Simulation summary

When PtTi2SiGe [#71] is calculated with r2SCAN+SOC (remark: doubtful: it includes the strain energy of another functional's geometry), the E − E(Pmc21 ordering) is -3.307 meV/atom.